Compound & Symmetry & Case & Theory & Remark & Result \\
\hline
nickel incorporated at one Al lattice site 2.9 Å beneath the NiAl(100) surface (Al-terminated) & - & - & r2SCAN+rVV10 on rescaled rev-vdW-DF2 geometries & the same calculation in rev-vdW-DF2 missed its lab check on pure metals & E$_{seg}$ (vs. equivalent site 5.7 Å deep, negative when this site is preferred) -0.26 eV \\
Pt & Fm-3m & Sb on Pt's site at the top of the slip by 1/6[11-2] on (111) & DFT (r2SCAN) & not checked against measurements & E$_{seg}$ at the site nearest the fault plane, negative for binding -0.200 eV; change in fault energy per 1% of sites, estimated for a dilute random solid solution -9.9 mJ/m² \\